Computed values

| Compound | System | Functional | Remark | Thermodynamic threshold energy at 0 K [eV] |
|---|---|---|---|---|
| the gas-phase dissociative electron attachment e⁻ + Sn(OH) → Sn + OH⁻ | - | B2GP-PLYP-D3(BJ)//ωB97X-D3(BJ) | not checked against measurements; an atom's spin-orbit lowering may be too small | 1.99 |
| gas-phase ion-pair formation e⁻ + Mo(NtBu)2Cl → Mo(NtBu)Cl⁻ + NtBu⁺ (rearranged) + e⁻ | - | PBE0-D3(BJ)//ωB97X-D3(BJ) | not checked against measurements | 9.19 |
| gas-phase dissociative ionization e⁻ + Ni(C2Me2)(CO)2 → Ni(CO)2⁺ + MeC≡CMe + 2 e⁻ | C2Me2: 2-butyne | PBE0-D3(BJ)//ωB97X-D3(BJ) | not checked against measurements | 9.11 |
| the gas-phase dissociative ionization e⁻ + SeO2(OH) → SeO(OH) + O⁺ + 2 e⁻ | - | B2GP-PLYP-D3(BJ)//ωB97X-D3(BJ) | not checked against measurements | 16.08 |